According to r²SCAN+rVV10, tetragonal AmAl2Te4 (P4/nbm, tetragonal) has an electron effective mass in the ab plane of 0.28 m₀ and an electron effective mass me* along the c direction of 0.20 m₀. According to DFT (r2SCAN), orthorhombic V2Pt3S8 (Pbam, orthorhombic) has an electron effective mass me* along the c direction of 0.30 m₀, a me* along b of 5.0 m₀ and an electron effective mass along the a axis of 7.0 m₀.